Computed values

DFT-r2SCAN gives ZrRe2 [P63/mmc, no. 194] a density of states within about 0.4 eV of the Fermi level of 0.863 states/eV per atom.

rev-vdW-DF2 predicts that Cr3WMo2C6 [P3m1, no. 156] has a density of states within about 0.4 eV of the Fermi level of 0.307 states/eV per atom.

HISS gives Mg substituting for Ag (next to 12 Ag) in PtAg3 [P-6m2] (8.33% Mg) a density of states within about 0.4 eV of the Fermi level of 0.324 states/eV per atom.

r²SCAN+SOC gives La4GaSn3 [Pmm2, no. 25] a density of states within about 0.4 eV of the Fermi level of 0.776 states/eV per atom.

r²SCAN+D3(BJ) predicts that W2Re2MoS6Se4 [Cm, no. 8] has a density of states within about 0.4 eV of the Fermi level of 0.315 states/eV per atom and an energy of mixing from W2Mo3S6Se4 and W2Re3S6Se4 in the Cm structure of 18.44 meV/atom.

DFT-PBEsol predicts that Pt2Ni8Ga [C2/m, no. 12] has a density of states within about 0.4 eV of the Fermi level of 1.415 states/eV per atom, a spin polarisation near the Fermi level of -31.99 %, a shear modulus (Hill average) of 87.47 GPa, a Young's modulus (Hill average) of 232.7 GPa, a largest spin moment on one atom of 0.466 μB and a Poisson's ratio (Hill average) of 0.330.

rVV10 predicts that Te substituting for S (Te_S) (next to 2 Sn and 1 Zr) in ZrTiSn2S8 [P2/m, no. 10] (1 out of 16) has a density of states within about 0.4 eV of the Fermi level of 0.284 states/eV per atom.

rVV10 predicts that CrAl12 [Im-3] has a density of states within about 0.4 eV of the Fermi level of 0.398 states/eV per atom.